According to rev-vdW-DF2//r²SCAN+rVV10, the reaction Zn* + pyridine(g) → Zn(py)* (py = pyridine) at a top Zn atom (originally bonded to 4 F and 1 O) on fluorinated w-ZnO(10-10) (11.9 F/nm²) (1.34 nm² surface cell) (remark: not checked against measurements; a state may be metastable; the surface is metastable, as it has a lower form) has a ΔE of ligand uptake of -1.01 eV.
According to HSE06 hybrid DFT, S on Sn's site in free-standing monolayer 1T-SnS2 (remark: a charge is only barely stable; such values missed their lab check) has an acceptor level (0/−1) above E_v of 2.44 eV, an acceptor level (0/−1) below E_c of 0.09 eV, a vacuum-aligned ε(0/-1) of -5.01 eV, a double acceptor level (−1/−2) above E_v of 2.78 eV, a double acceptor level (−1/−2) below E_c of -0.25 eV and a vacuum-aligned ε(-1/-2) of -4.67 eV.
At the LAK on r²SCAN geometries level, a Ga atom (neighbours O at 1.90, 1.93, 1.93 and 1.98 Å; H at 1.68 Å; nearest metal Zn at 3.03 Å; 1.68 Å from the defect) at an O vacancy holding one H (charge -1; as H on metal; the missing O was bonded to 2 In and 1 Ga; nearest metals In at 1.4 Å, In at 2.1 Å, Ga at 2.7 Å, Ga at 3.2 Å and Zn at 3.2 Å) in amorphous InGaZnO4 of low density (5.53 g/cm³) (remark: such values missed their lab check; a learned potential made the glass; it may ionize in a larger cell; metals trap two of the electrons, and in HSE06 such forms are almost never as stable as charge +1) shows a ⁷¹Ga quadrupole coupling constant (C_Q) of 12.9 MHz and an electric field gradient asymmetry parameter of 0.12.
According to r²SCAN+rVV10, single Ir atom on free-standing monolayer 1H-MoS2 with a V_MoS6 vacancy complex (one Mo and its six S neighbours missing) (remark: not checked against measurements; the empty opening is metastable; the atom falls into the opening, which then holds it; leaving the opening costs more) has a penetration barrier through the sheet from the landing site of 0.00 eV.
According to ωB97M-V//r²SCAN+rVV10 with a CCSD(T) cluster correction, the reaction O-Zr(C5H5)(NMe2)2* + H2O + H2O → O-Zr(C5H5)(NMe2)(OH)* + HNMe2 + H2O (co-reactant's ligand exchange; following O-H* + ZrCp(NMe2)3 → O-Zr(C5H5)(NMe2)2* + HNMe2; the grafted Zr is bonded to one O of the surface) on hydroxylated α-cristobalite SiO2(101) with 4.9 single silanols per nm² (1.63 nm² surface cell) (remark: r2SCAN+rVV10 missed its lab check on barriers; a higher saddle may lie on the way) has an energy barrier measured from the adsorbed state of 0.72 eV, a TS energy vs. separated reactants of -0.49 eV, a reverse reaction barrier relative to the adsorbed product state of 0.99 eV and a maximum uphill energy along the full pathway through desorption, from any state to any later one of 1.09 eV.
According to r²SCAN+rVV10, a substrate-free Hf0.5Zr0.5O2 film 6 cation layers thick, cut parallel to the (-111) plane of the monoclinic P21/c crystal (Hf and Zr in alternate planes, bare, doped with 2 La for Hf and 1 O vacancy per 44 Å² cell, dopants in the second cation layer) (remark: not checked against measurements; includes a move of the O vacancy to the surface; the k-mesh can miss a band edge) has an ionization energy of the surface near the dopants of 6.77 eV, an E_vac − E_VBM at the far surface of 6.82 eV, a χ (dopant-side surface) of 2.74 eV, an E_vac − E_CBM at the far surface of 2.79 eV and a calculated band gap (counting any surface states) of 4.03 eV.
According to BEEF-vdW on rev-vdW-DF2 geometries, an ordered monolayer of the thiol C11H24S (R-SH → RS* + ½ H2, R = undecyl) on bare Cu(100) (5.26 molecules per nm², 2 per cell) (remark: this kind of calculation missed its lab check; without the metal adatoms that real thiolates bind; such changes were mostly too negative) has a work function change upon coating of -1.40 eV.
At the HSE06-D3(BJ)//r²SCAN+rVV10 with a CCSD(T) cluster correction level, the etch step (*Si)3Si(OH) + HBr(g) → (*Si)3SiBr + H2O(g) (HBr replacing OH) on slab of Si(111) in which every first-layer atom is bonded to one OH (1.15 nm² surface cell) (remark: r2SCAN+rVV10 missed its lab check on barriers; a higher saddle may lie on the way; the saddle covers only a later part of the step) shows a ΔE‡ relative to the initial state of the path of 0.59 eV and an E_TS (relative to separated reactants) of 0.13 eV.
At the RPBE//rev-vdW-DF2 level, atomic Si adsorbate/Ir(211) system (remark: the same calculation in rev-vdW-DF2 missed its lab check) shows a formation energy (reference species: SiH4(g), H2(g)) of -2.07 eV.
According to CCSD(T) with measured sublimation enthalpies, the reaction Ru(cod)(CO)3(g) + 19 H2O(g) → Ru(s) + 11 CO2(g) + 25 H2(g) (cod: 1,5-cyclooctadiene) has a ΔH_298K for the reaction of 7.37 eV.
At the harmonic transition-state theory on rev-vdW-DF2 level, the reaction Pt(MeCp)(CH3)3* → Pt(MeCp)(CH3)2* + CH3* on Si-terminated PtSi(011) (axes b < a < c) (remark: this method missed its lab check on barriers) shows a log10 of the forward rate constant in s⁻¹ at 200 °C of 6.9, a log10 of the forward rate constant in s⁻¹ at 300 °C of 7.9, a log10 of the forward rate constant in s⁻¹ at 400 °C of 8.7, a log10 of the backward rate constant in site⁻¹ s⁻¹ at 300 °C and unit coverages of -16.3 and a base-10 logarithm of the reactive sticking coefficient at 300 °C of -1.8.
At the r2SCAN meta-GGA level, an O vacancy with added N near the interface of amorphous Al2O3 on amorphous InGaZnO4 (2.5 Å into the amorphous InGaZnO4 from interface 2) (remark: one site in one model; a nearby site is lower; a lower state of another sort isn't counted; a lower structure may be missing; includes a wider rearrangement of the stack; an unsure charge correction; not checked against measurements) shows a detachment energy of nitrogen as a free atom when the Fermi level lies at the valence band edge of amorphous InGaZnO4 of 4.70 eV.
At the transition-state theory on optB88-vdW//r²SCAN+rVV10 level, the reaction O-H* + HfCl4 → O-HfCl3* + HCl at a full inhibitor layer of ethanol (bound by EtOH + OH* → C2H5O* + H2O; 5.9 per nm²) on amorphous HfO2 with 6.7×10¹⁴ OH/cm² (surface cell area 1.19 nm², p = 10 Pa) (remark: not checked against measurements; one patch of a glass that a learned potential made; with estimated vibrations) shows a log10 of the net rate per site in s⁻¹ at 150 °C, ignoring competing reactions of -11.4, a log10 of the net rate per site in s⁻¹ at 250 °C, ignoring competing reactions of -9.4 and a log10 of the net rate per site in s⁻¹ at 350 °C, ignoring competing reactions of -8.1.
According to ωB97M-V//ωB97X-D3(BJ), the gas-phase dissociation SiH2(NMe3)⁻ (in loosely held pieces) → SiH2⁻ + NMe3 (remark: not checked against measurements; the ion is at best metastable; a dipole-bound anion wouldn't show in this basis) has a ΔE_diss(0 K) of 0.18 eV.
At the ωB97M-V//ωB97X-D3(BJ) level, gaseous IrH2F⁺ (cation of: fluorodihydridoiridium) shows a 2S+1 (ground state) of 2.
At the harmonic transition-state theory on optB88-vdW//rev-vdW-DF2 level, the reaction Al(N(CH3)2)(CH3)2* → Al(N(CH3)2)(CH3)* + CH3* on Mo(111) (remark: the same calculation in rev-vdW-DF2 missed its lab check on barriers; the saddle has no imaginary mode on a rigid slab) shows a log10 of the forward rate constant in s⁻¹ at 200 °C of 7.4, a log10 of the forward rate constant in s⁻¹ at 300 °C of 8.3, a log10 of the forward rate constant in s⁻¹ at 400 °C of 8.9, a log10 of the backward rate constant in site⁻¹ s⁻¹ at 300 °C and unit coverages of 8.5 and a base-10 logarithm of the reactive sticking coefficient at 300 °C of 0.0.
According to RPBE//rev-vdW-DF2, decomposition of surface-bound RuF2 to RuF* and F* on Ru/Si-terminated CsCl-type RuSi (110) has an energy barrier for the surface reaction from the adsorbed initial state of 0.21 eV.
At the r2SCAN meta-GGA level, the point defect Mg_Si in 4H-SiC (k configuration on the Si sublattice, M(q = -1) = 1 μ_B, M(q = -2) = 0 μ_B) (remark: such barriers missed their lab check, and real ones can be far lower) shows an electron capture barrier E_b (classical, CCD, initial charge state q = -1) of 1.21 eV, a Marcus barrier height for electron trapping at the defect with charge -1 of 2.24 eV and a ΔE_b for h⁺ capture (Marcus), initial charge state -2 of 0.41 eV.
At the rev-vdW-DF2 level, CH3C(CH2)2NH2/β-Mo2N(001) (mixed Mo/N termination) shows a shortest C-Mo distance (adsorbate C, surface Mo) of 2.22 Å, a shortest H-Mo distance (adsorbate H, surface Mo) of 2.14 Å, a shortest N-Mo distance (adsorbate N, surface Mo) of 2.22 Å, a longest C–C bond in the adsorbed species of 1.54 Å and a C–N bond distance in the adsorbate of 1.51 Å.
At the ωB97M-V/SMD//B3LYP-D4 with no outer waters level, the aqueous [Ru(CH4N2O)(H2O)5]³⁺ ion (octahedral, doublet, ligand bound by 1 carbonyl O; ligand, in any protonation state: urea) shows a Wiberg bond order from Ru to the ligand's carbonyl O of 0.52, a lowest Ru–OH2 Wiberg bond index of 0.34 and a maximum ruthenium–water bond order (Wiberg) of 0.39.
At the DFT (PBEsol) level, 4-atom Ru cluster on the Rh(111) surface (lowest-energy 2D structure, lying flat) shows a min. d(Ru–Ru), intracluster of 2.31 Å, a shortest adsorbate–Rh(surface) distance of 2.45 Å, a cluster net charge from Bader analysis of 0.45 e, a sum of the Hirshfeld spin moments of the cluster atoms of 0.0 Bohr magnetons and an adhesion energy relative to the free cluster frozen in its supported geometry (positive = bound) of 11.45 eV.
At the HSE06 hybrid DFT level, interstitial P in zinc-blende GaAs (F-43m) (in the lowest form on its migration path) (remark: a rival form or path lies close; the same calculation in r2SCAN missed its lab check) shows a ΔV_rel (q = +1, E_F = E_V) of 25.8 Å3 and a ΔV_rel (q = +1, E_F = E_C) of 44.5 Å3.
At the DD-PBE0 level, an interstitial O2 molecule in amorphous In-Ga oxide (In:Ga = 1:5) (at a site beside a void where it rests at charge 0 as a triplet O2 molecule, with O bonded to no metal, and O bonded to no metal, Fermi level at the conduction band minimum, against O2 gas) (remark: a learned potential made the glass; not checked against measurements, and a related check on crystals missed; without dispersion; one site in one model) shows an E_f (q = 0) of 1.20 eV.
At the ωB97M-V/SMD//B3LYP-D4 level, the second intermediate in the aqueous cleavage of the Si-O bond of Si(OSiH3)2(OH)-OSiH3 (a cluster model of SiO2) by water (helped by ethylenediamine) (3 further explicit waters, etchant at 1 mol/L, associative path; at this point: adduct) shows a Si–O(leaving group) Wiberg bond index of 0.54, an IAO partial charge of the central Si of 1.84 e and an IAO atomic charge on the departing O atom of -1.03 e.